Crystal, Symmetry, Functional, Energy of mixing from Nb and Ag in the Im-3m structure [meV/atom]
NbAg, #221, r2SCAN meta-GGA, 550.2